DFT results

Hf₂(O₂)(PO₄)₂ (Cmce, #64) was studied in DFT (r2SCAN), where its ΔEf equals -2.84 eV atom⁻¹.